{"formula": "α-cristobalite SiO2(101) with 4.9 Si-CH3 per nm²", "case": "etch step (*O)3Si(CH3) + HF(g) + NH3(g) → (*O)2SiF(CH3) + *OH + NH3(g) (HF breaking the Si-O back bond, with NH3 as the proton's relay), 1.63 nm² cell", "xc": "transition-state theory on rev-vdW-DF2//r²SCAN+rVV10", "remark": "r2SCAN+rVV10 missed its lab check on barriers; the saddle may be that of another motion", "log10 of the forward rate constant (s⁻¹) at 25 °C, starting from the adsorbed reactant": -9.0, "log10 of the forward rate constant (s⁻¹) at 250 °C, starting from the adsorbed reactant": -0.5, "log10 of the forward rate constant (s⁻¹) at 600 °C, starting from the adsorbed reactant": 4.0}
{"formula": "(101̄0) face of beta-Si₃N₄ carrying 4.5 NH₂ and 4.5 NH groups per square nanometer", "case": "etch step (*N)SiF3 + HF(g) + NH3(g) → *NH + NH3(g) + SiF4(g) (HF breaking the last Si-N back bond, with NH3 as the proton's relay; once the site has reacted with 2 HF; the site also has a dative bond to *NH2), 1.32 nm² cell", "xc": "transition-state theory on rev-vdW-DF2//r²SCAN+rVV10", "remark": "r2SCAN+rVV10 missed its lab check on barriers; the products lie above the transition state", "log10 of the forward rate constant (s⁻¹) at 25 °C, starting from the adsorbed reactant": -4.0, "log10 of the forward rate constant (s⁻¹) at 250 °C, starting from the adsorbed reactant": 2.8, "log10 of the forward rate constant (s⁻¹) at 600 °C, starting from the adsorbed reactant": 6.4}